Computed values

the gas-phase ion-pair formation e⁻ + CuCp(NH3) → Cu(NH3)⁺ + Cp⁻ + e⁻; CCSD(T)//ωB97X-D3(BJ) (remark: not checked against measurements); thermodynamic threshold (T = 0 K) 7.55 eV
Cl-for-NH2 exchanged GaN(10-10) at 6.1 per nm², with one NH2 on each top Ga and one H on each top N before the exchange, 0.99 nm² supercell; rev-vdW-DF2//r²SCAN+rVV10; E_vac(modified) − E_vac(unmodified), each relative to the potential deep in the slab 2.26 eV
amorphous In-Ga-Zn oxide (In:Ga:Zn = 10:1:1), In atom (with a share of the trapped electrons; neighbours O at 2.06, 2.15, 2.30 and 2.40 Å; H at 1.75 Å; nearest metal Ga at 3.24 Å; 1.75 Å from the defect) at an O vacancy with one H 2.7 Å away (charge -1; as H on metal; the missing O was bonded to 3 In; the metals nearest to the vacant site are Ga at 1.6 Å, In at 2.1 Å, In at 2.1 Å, In at 2.2 Å and In at 3.9 Å); r²SCAN (remark: such values missed their lab check, which had only other elements; a learned potential made the glass; it may ionize in a larger cell; metals trap two of the electrons, and in HSE06 such forms are almost never as stable as charge +1); ¹¹⁵In quadrupolar coupling constant C_Q -481 MHz; asymmetry parameter η of the electric field gradient tensor 0.30
cubic Y2O3, Mn(i) center, in the most stable geometry along its diffusion pathway; r²SCAN (remark: a rival form or path lies close; the supercell may bias an open shell's anisotropy; not checked against measurements); algebraically smallest eigenvalue of Pij, the elastic dipole tensor, in the +2 charge state with EF at the valence-band edge (positive if the crystal expands) 9.0 eV; middle eigenvalue of the elastic dipole tensor, charge state +2, EF at the valence band maximum (positive for lattice expansion) 11.0 eV; highest elastic dipole principal value for the defect with charge +2, Fermi level at the top of the valence band (expansion positive) 13.6 eV
NiAl (CsCl prototype), Σ3 (111)[1-10] symmetric tilt grain boundary, Ta on Ni site, 1 solute atom per 0.57 nm²; PBEsol (remark: not checked against measurements; the fracture surfaces are metastable); effect of solute on work of separation, per solute atom, Rice-Wang (positive = cohesion-enhancing, negative = embrittling), ground-state solute site on either fracture surface -0.77 eV
freestanding (100)-oriented film of rocksalt ZnO (Fm-3m, 8 cation layers thick), 2×2 slab model with a 36 Å² cross section, 2 HF added to each of its two faces; r²SCAN on r²SCAN+rVV10 geometries (remark: not checked against measurements; sensitive to the arrangement of H); size of the vacuum-level shift from one face to the other 0.01 eV
Si(110), with one H on each top Si atom, etch step (*Si)(*SiH)2SiBr + HBr(g) → (*SiH)2SiBr2 + *SiH (HBr breaking the Si-Si back bond), 1.25 nm² cell; RPBE//r²SCAN+rVV10 (remark: not checked against measurements); adsorption energy E_ads before reaction (negative = exothermic) 0.02 eV; energy of the product state with respect to the non-interacting reactants -0.05 eV
ordered Hf0.5Zr0.5O2 (Pc), Al(Hf)-C(O), polar orthorhombic phase, Hf and Zr in alternate (001) planes, charge 0, at a 3-fold site of O, C1 symmetry, atom: the defect's C, with 1 O, 1 Al and 1 Zr as neighbours; r²SCAN; ωE (stiffest axis, all other atoms clamped) 758 cm^-1; middle principal Einstein frequency of the atom with the rest of the lattice held fixed 589 cm^-1; lowest principal Einstein frequency of the atom with the rest of the lattice held fixed 377 cm^-1
association complex formed by W(CH3)6 and Zn(C2H5)2 in the gas phase before they exchange ligands to yield W(C2H5)(CH3)5 and Zn(C2H5)(CH3), calculated as a singlet; ωB97X-D3(BJ); Zn-C internuclear distance for the bond formed in going from reactants to products 3.09 angstrom; Mayer bond order of the Zn–C bond formed in the reaction 0.05
Ru2Al3 (I4/mmm), S bound to the Ru vacancy, S coordinated by 4 Ru and 5 Al, one Al displaced from its lattice site onto the Ru sublattice; r²SCAN; minimum S-Ru distance 2.33 angstrom; minimum S-Al distance 2.68 angstrom; d(S–V_Al) with the vacancy at the nearest ideal Al site 0.19 angstrom
alpha-Al2O3 (R-3c), C on O's site next to Y on Al's site, charge +1, spin 1/2, about C1 symmetry, nucleus: Al with 5 O at 1.84 to 1.99 Å and 1 C at 1.98 Å, 1.98 Å from the atom with the most spin; PBEsol on HSE06 geometries (remark: a lower, rearranged state exists; the isotropic part lacks core polarization); isotropic ²⁷Al HFCC -29.3 MHz; b(²⁷Al) = (A∥ − A_iso)/2 0.61 MHz
reaction of HF with Ge(OH)3–OGe(OH)3 (model compound for GeO2) that cleaves the Ge–O linkage in aqueous solution, etchant 1 mol dm⁻³, 1 additional explicit solvent water, associative mechanism; ωB97M-V/C-PCM//B3LYP-D4 (remark: this method missed its lab check; the change with temperature is unreliable); lg(k/s⁻¹) per bond from Eyring theory at 80 °C and c(etchant) = 1 mol/L 5.7
TiN (Fm-3m), ordered alloy with Cl substituting for 1 of 8 N atoms, neutral Ti8N7Cl cell of symmetry Fm-3m, in tension along [100], other stresses relaxed; r²SCAN (remark: not checked against measurements; earlier instabilities weren't tested; the pure host has one before its peak); ideal tensile strength σ_ideal at the first Cauchy stress maximum 26.3 GPa; engineering strain corresponding to the ideal tensile strength 17.5 %; change in ideal tensile strength relative to the pure host -17.4 %
H3O⁺-mediated Ti–O bond hydrolysis in Ti(OH)3–OTi(OH)3 (TiO2 cluster model) in aqueous solution, no further explicit waters, etchant at 1 mol/L, hydrolysis; ωB97M-V/SMD//B3LYP-D4 (remark: this method missed its lab check; the metal has fewer neighbors than in many solids, so may react far more easily than its film; the metal may hold too few waters; with so few waters the barrier may be far off; ωB97M-V's barriers on metals are below measured ones; forms with a further bridge, which can be much lower, were left out); Gibbs free energy of activation ΔG‡ at 25 °C for the greatest climb from the reactants or any previously reached minimum 52.3 kJ/mol; lg(k/s⁻¹) per bond from Eyring theory at 25 °C and c(etchant) = 1 mol/L 3.6
NbAl3 (I4/mmm), P(i) center, most favorable site, P coordination: 5 Al + 3 Nb, host Al off-lattice, referenced to PH3 with H2 as product; RPBE on rescaled r²SCAN geometries (remark: not checked against measurements); solution energy E_sol excluding zero-point energy 4.02 eV; solution energy including r2SCAN zero-point energy 3.86 eV
α-quartz SiO2 (P3_221), N(O)-Na(i), charge -1, spin 1/2, about C1 symmetry, nucleus: Na with 3 O at 2.25 to 2.27 Å and 1 N at 2.28 Å, part of the defect, 2.8 Å from the atom with the most spin; HSE06 (remark: this charge is never the stable one); CQ(²³Na) -4.72 MHz; ηQ 0.61; site spin magnetisation (Voronoi-cell integration) 0.125 electrons; integrated s spin density inside the atomic PAW sphere 0.014 electrons; p contribution to the site's PAW-sphere spin magnetisation 0.009 electrons
reaction of H3PO4 with Cd(OH)(H2O)2–TeH (model compound for CdTe) that cleaves the Cd–Te linkage in aqueous solution, plus 3 explicit H2O, etchant conc. 1 M, route beginning with attachment of the incoming group to the metal; ωB97M-V/SMD//B3LYP-D4 (remark: this method missed its lab check; a structure keeps a stray imaginary mode; includes the metal's uptake of water; the metal may hold too few waters); Gibbs free energy of the reactant complex relative to the separated reactants at 25 °C -49.2 kJ/mol; first transition-state free energy referenced to the reactants at infinite separation (cadmium–oxygen bond formation, 25 °C) -40.3 kJ/mol; G_rel of the intermediate after coordination of a new non-water ligand to the metal and before bond cleavage (25 °C, reference: separated reactants) -60.1 kJ/mol; free energy of the second transition state with respect to the isolated reactants, Cd–O bond making and Cd–Te bond breaking, 25 °C -8.2 kJ/mol; free energy of the product complex with respect to the isolated reactants at 25 °C -11.4 kJ/mol
the reaction Rh(acac)2* + O* → Rh(acac)* + CH3C(O)2CHC(CH3)O* on Rh(100), acac: acetylacetonate; optB88-vdW//rev-vdW-DF2 (remark: this method puts whole depositions too far uphill); ΔE of reaction with adsorbates at infinite separation 0.48 eV
Al diffusion along the Σ11 (113)[1-10] symmetric tilt grain boundary in bcc Mo; r²SCAN (remark: this method missed its lab check); Em of the substitutional Al–Mo vacancy pair along [1-10] 1.78 eV; Em of the substitutional Al–Mo vacancy pair along [33-2] 2.04 eV; migration energy of the Al interstitial or interstitialcy along [1-10] 0.96 eV; migration energy of the Al interstitial or interstitialcy along [33-2] 2.04 eV
bixbyite Sc2O3, V(O)-H(i), charge +1, C1 symmetry, local vibrational mode: the highest of 3; r²SCAN (remark: the H fills the vacancy); harmonic vibrational frequency 1151 cm^-1; harmonic frequency with the defect's H replaced by D 828 cm^-1
cyclo[CCCH2CCHCHCHCH] on the Al/Cu-terminated θ-CuAl2(101) surface; optB88-vdW//rev-vdW-DF2 (remark: the same calculation in rev-vdW-DF2 missed its lab check); formation energy with CH4(g) and H2(g) as reference states 10.24 eV
the transition state of the gas-phase reaction Ru(C2H5)Cp(CO)2 + Si(CH3)(OSiH3)3 → Ru(CH3)Cp(CO)2 + Si(OSiH3)3(CH2CH3), singlet path; second reactant: a molecular model of a methyl; surface modeled: a low-k organosilicate; ωB97X-D3(BJ); unsigned imaginary frequency νi 123 cm^-1; r_Ru–H (extra reactant–reactant bond) 2.16 angstrom; order of the additional ruthenium-hydrogen bond between the two reacting species from Mayer analysis 0.12; r_Ru–Si (extra reactant–reactant bond) 2.61 angstrom; order of the additional ruthenium-silicon bond between the two reacting species from Mayer analysis 0.35; net charge of the first reactant fragment from Hirshfeld population analysis 0.16 e
SiH4 adsorbed on Si-terminated CoSi2(111) precovered with 2.7 Me-amd per nm², 1.49 nm² cell, Me-amd: N,N'-dimethylacetamidinate; optB88-vdW//rev-vdW-DF2 (remark: the same calculation in rev-vdW-DF2 missed its lab check on clean surfaces; the layer rearranges into a lower form than its reference; the layer has a lower arrangement that the search missed; the clean surface's cell may differ in width); shift in adsorption energy vs. the clean surface (positive if weaker) -0.26 eV
reactant complex of the gas-phase protolysis Ru(MeCp)2 + HCOOH → Ru(HCOO)(MeCp) + MeCpH, singlet; MeCpH: 1-methylcyclopentadiene; ωB97X-D3(BJ); Ru–C distance (bond broken in the reaction) 2.16 angstrom; Ru-C Mayer bond order (bond broken by the reaction) 2.44; H–O distance (bond broken in the reaction) 0.99 angstrom; H-O Mayer bond order (bond broken by the reaction) 0.88; Ru-O internuclear distance for the bond formed in going from reactants to products 3.55 angstrom; Mayer bond order of the Ru–O bond formed in the reaction 0.00